Within r2SCAN, the (100) surface of CaMgCu in Pbcm (11.4 Å film) is found to have a calculated band gap of 0.0 eV.
Within PBEsol, La3ScO6 in Amm2 is found to have a calculated band gap of 3.6 eV.
Within HSE06+D3, Mg2SeI2 in P-3m1 is found to have a calculated band gap of 3.4 eV.
Within optB86b-vdW, hexagonal ScCaB4 (11-20) in #191 (t_film = 9.5 Å) is found to have a calculated band gap of 0.0 eV.
Within PBEsol, trigonal MoW2Ta3 in #156 is found to have a calculated band gap of 0.0 eV.
The (010) surface of Mo2AsS2 in P21/m (9.5 Å film) was studied in HISS, where its calculated band gap equals 0.0 eV.
InAl4AsSb4 in R3m was studied in LDA, where its calculated band gap equals 0.0 eV.
Within PBEsol, hexagonal AuLiC2 (11-20) in #187 (t_film = 9.4 Å) is found to have a calculated band gap of 1.1 eV.